PET-OMAD-S (machine-learned potential) gives RbIrTe2(11-20) surface (space group R-3m, No. 166) (10.3 Å film) a surface energy of 0.62 J/m2.
PET-OMAD-S (machine-learned potential) predicts that the (010) surface of Sc5ZrRh6 (space group Cmmm) (20.2 Å film) has a surface energy of 1.55 J/m2.
HSE06 gives La8AgSn2(100) surface (space group C2/m, No. 12) (9.4 Å film) (remark: doubtful: it includes the strain energy of another functional's geometry) a surface energy of 0.92 J/m2.
SevenNet-0 (machine-learned potential) predicts that the (010) surface of CaCuBi (space group Pnma) (4.6 Å film) has a surface energy of 0.50 J/m2.
vdW-DF-C09 gives CsRbSb2S4(100) surface (space group C2, No. 5) (15.8 Å film) (remark: doubtful: it includes the strain energy of another functional's geometry) a surface energy of 0.30 J/m2.
MACE-MPA-0 (machine-learned potential) gives the (11-20) surface of ScCu4P2 (space group R-3m) (7.8 Å film) a surface energy of 0.99 J/m2.
HSE06 predicts that Sc2C(10-10) surface (space group P-3m1, No. 164) (8.5 Å film) (remark: doubtful: it includes the strain energy of another functional's geometry) has a surface energy of 1.63 J/m2.
r2SCAN+D3(BJ) gives MgPd5Al4(110) surface (space group P4/mmm, No. 123) (4.3 Å film) a surface energy of 1.71 J/m2.
HSE06 predicts that Na3BrI2(110) surface (space group I4/mmm, No. 139) (15.7 Å film) has a surface energy of 0.09 J/m2.
rev-vdW-DF2 predicts that SrCuGaN(100) surface (space group P4/nmm, No. 129) (3.7 Å film) (remark: doubtful: it includes the strain energy of another functional's geometry) has a surface energy of 1.01 J/m2.
MACE-MPA-0 (machine-learned potential) gives Sr2HgAsSb(100) surface (space group Cmc21, No. 36) (6.9 Å film) a surface energy of 0.57 J/m2.
PBEsol predicts that AuRhO2(10-10) surface (space group P63/mmc, No. 194) (8.0 Å film) has a surface energy of 1.16 J/m2.
LDA+U predicts that L12 TbTl3(111) surface (5.4 Å film) (remark: not the ground state; doubtful: the cells may be in different spin or electronic states, so their differences needn't come from the stated change) has a surface energy of 0.27 J/m2.
SevenNet-l3i5 (machine-learned potential) predicts that the (001) surface of Ca3InN3 (space group Cmcm) (12.5 Å film) has a surface energy of 0.52 J/m2.
PET-OMat-S (machine-learned potential) gives MnFeAl(100) surface (space group I4mm, No. 107) (9.3 Å film) a surface energy of 2.41 J/m2.
r2SCAN gives the (10-10) surface of MgSc4PtCu2 (space group R-3m) (6.7 Å film) a surface energy of 1.42 J/m2.